compound  symmetry  functional  result
TaSb  P4/nmm  r²SCAN+rVV10  EFG V$_{zz}$ (Ta) 5.28 ×10²¹ V/m²; EFG asymmetry (Ta) 0.00; magnitude of the Ta quadrupole coupling constant 405 MHz; highest NQR transition frequency for Ta 86.8 MHz; EFG V$_{zz}$ (Sb) 6.65 ×10²¹ V/m²; EFG asymmetry (Sb) 0.00
Ag2Cr2RhS6  C2/m  DFT (r2SCAN)  EFG V$_{zz}$ (Rh) -0.94 ×10²¹ V/m²; EFG asymmetry (Rh) 0.19
KTlSn2F6  C2/c  DFT (r2SCAN)  EFG V$_{zz}$ (K) 0.85 ×10²¹ V/m²; EFG asymmetry (K) 0.21; magnitude of the K quadrupole coupling constant 1.24 MHz; highest NQR transition frequency for K 0.626 MHz; EFG V$_{zz}$ (Tl) 5.04 ×10²¹ V/m²; EFG asymmetry (Tl) 0.32
TlICl$_{4}$  Fddd  r²SCAN+rVV10  EFG V$_{zz}$ (Cl) 22.4 ×10²¹ V/m²; EFG asymmetry (Cl) 0.17; magnitude of the Cl quadrupole coupling constant 44.2 MHz; highest NQR transition frequency for Cl 22.2 MHz
Pt$_{4}$Pd$_{3}$Ge  I4/mmm  DFT (r2SCAN)  EFG V$_{zz}$ (Ge) -2.03 ×10²¹ V/m²; EFG asymmetry (Ge) 0.00; magnitude of the Ge quadrupole coupling constant 9.61 MHz; highest NQR transition frequency for Ge 1.60 MHz
CuPt$_{4}$Ti$_{3}$  Pmma  DFT (r2SCAN)  EFG V$_{zz}$ (Cu) -1.78 ×10²¹ V/m²; EFG asymmetry (Cu) 0.11; magnitude of the Cu quadrupole coupling constant 9.48 MHz; highest NQR transition frequency for Cu 4.75 MHz
Ag2RuBr4F2  C2/m  r²SCAN+rVV10  EFG V$_{zz}$ (Ag) 3.08 ×10²¹ V/m²; EFG asymmetry (Ag) 0.95; EFG V$_{zz}$ (Ru) 8.39 ×10²¹ V/m²; EFG asymmetry (Ru) 0.03; magnitude of the Ru quadrupole coupling constant 93.4 MHz; highest NQR transition frequency for Ru 28.0 MHz
α-MnCl$_{2}$·4H$_{2}$O  -  r²SCAN+U+rVV10  EFG V$_{zz}$ (Mn) 0.61 ×10²¹ V/m²; EFG asymmetry (Mn) 0.05; magnitude of the Mn quadrupole coupling constant 4.90 MHz; highest NQR transition frequency for Mn 1.47 MHz
RuMnNbTi  P4mm  DFT (r2SCAN)  EFG V$_{zz}$ (Ti) -0.45 ×10²¹ V/m²; EFG asymmetry (Ti) 0.00; magnitude of the Ti quadrupole coupling constant 2.69 MHz; highest NQR transition frequency for Ti 0.576 MHz; EFG V$_{zz}$ (Nb) 0.68 ×10²¹ V/m²; EFG asymmetry (Nb) 0.00
La6CoIn2Ga  R-3  DFT (r2SCAN)  EFG V$_{zz}$ (Ga) 11.8 ×10²¹ V/m²; EFG asymmetry (Ga) 0.01; magnitude of the Ga quadrupole coupling constant 48.7 MHz; highest NQR transition frequency for Ga 24.3 MHz
Sn$_{8}$In$_{2}$Ba  C2/m  DFT (r2SCAN)  EFG V$_{zz}$ (Ba) 4.68 ×10²¹ V/m²; EFG asymmetry (Ba) 0.44; magnitude of the Ba quadrupole coupling constant 26.7 MHz; highest NQR transition frequency for Ba 13.8 MHz; EFG V$_{zz}$ (In) 9.69 ×10²¹ V/m²; EFG asymmetry (In) 0.55
Ca4HfNb3N8  R-3m  DFT (r2SCAN)  EFG V$_{zz}$ (Hf) 2.13 ×10²¹ V/m²; EFG asymmetry (Hf) 0.00; magnitude of the Hf quadrupole coupling constant 173 MHz; highest NQR transition frequency for Hf 37.1 MHz; EFG V$_{zz}$ (Nb) 2.14 ×10²¹ V/m²; EFG asymmetry (Nb) 0.59
CuInSeS  R3m  DFT (r2SCAN)  EFG V$_{zz}$ (Cu) 4.28 ×10²¹ V/m²; EFG asymmetry (Cu) 0.00; magnitude of the Cu quadrupole coupling constant 22.8 MHz; highest NQR transition frequency for Cu 11.4 MHz; EFG V$_{zz}$ (In) -10.2 ×10²¹ V/m²; EFG asymmetry (In) 0.00
AlCu$_{5}$Pd$_{2}$  Pbam  DFT (r2SCAN)  EFG V$_{zz}$ (Pd) -3.61 ×10²¹ V/m²; EFG asymmetry (Pd) 0.28; magnitude of the Pd quadrupole coupling constant 57.5 MHz; highest NQR transition frequency for Pd 17.0 MHz; EFG V$_{zz}$ (Al) 1.81 ×10²¹ V/m²; EFG asymmetry (Al) 0.08
C2H12CuN8O8  C2/c  r²SCAN+rVV10  EFG V$_{zz}$ (Cu) -6.70 ×10²¹ V/m²; EFG asymmetry (Cu) 0.01; magnitude of the Cu quadrupole coupling constant 35.6 MHz; highest NQR transition frequency for Cu 17.8 MHz; EFG V$_{zz}$ (C) -4.20 ×10²¹ V/m²; EFG asymmetry (C) 0.55
Ga$_{3}$Ni$_{2}$Y  P6/mmm  DFT (r2SCAN)  EFG V$_{zz}$ (Ni) 2.96 ×10²¹ V/m²; EFG asymmetry (Ni) 0.30; magnitude of the Ni quadrupole coupling constant 11.6 MHz; highest NQR transition frequency for Ni 5.88 MHz
Mg$_{6}$CaSr$_{2}$  P6/mmm  DFT (r2SCAN)  EFG V$_{zz}$ (Sr) 3.01 ×10²¹ V/m²; EFG asymmetry (Sr) 0.00; magnitude of the Sr quadrupole coupling constant 22.2 MHz; highest NQR transition frequency for Sr 3.70 MHz; EFG V$_{zz}$ (Ca) -0.92 ×10²¹ V/m²; EFG asymmetry (Ca) 0.00
AuPd$_{6}$V$_{2}$  C2/m  DFT (r2SCAN)  EFG V$_{zz}$ (V) -1.33 ×10²¹ V/m²; EFG asymmetry (V) 0.58; magnitude of the V quadrupole coupling constant 1.68 MHz; highest NQR transition frequency for V 0.347 MHz
RhCa$_{3}$  Cmcm  r²SCAN+rVV10  EFG V$_{zz}$ (Rh) 1.71 ×10²¹ V/m²; EFG asymmetry (Rh) 0.46
GaCu$_{7}$Si$_{2}$  I4/mmm  DFT (r2SCAN)  EFG V$_{zz}$ (Ga) -0.97 ×10²¹ V/m²; EFG asymmetry (Ga) 0.00; magnitude of the Ga quadrupole coupling constant 4.01 MHz; highest NQR transition frequency for Ga 2.01 MHz; EFG V$_{zz}$ (Si) 1.96 ×10²¹ V/m²; EFG asymmetry (Si) 0.00
Rb2PdPoO6  P-3m1  DFT (r2SCAN)  EFG V$_{zz}$ (O) -14.2 ×10²¹ V/m²; EFG asymmetry (O) 0.34; magnitude of the O quadrupole coupling constant 8.81 MHz; highest NQR transition frequency for O 2.59 MHz
Cu$_{3}$Pd$_{4}$Sb  Pmma  DFT (r2SCAN)  EFG V$_{zz}$ (Sb) -8.37 ×10²¹ V/m²; EFG asymmetry (Sb) 0.70; magnitude of the Sb quadrupole coupling constant 110 MHz; highest NQR transition frequency for Sb 30.5 MHz
CdTlLiO$_{3}$  P2$_{1}$/m  DFT (r2SCAN)  EFG V$_{zz}$ (Cd) -2.87 ×10²¹ V/m²; EFG asymmetry (Cd) 0.69
C$_{14}$H$_{12}$O$_{8}$S  P-1  r²SCAN+rVV10  EFG V$_{zz}$ (S) -23.9 ×10²¹ V/m²; EFG asymmetry (S) 0.35; magnitude of the S quadrupole coupling constant 40.1 MHz; highest NQR transition frequency for S 20.5 MHz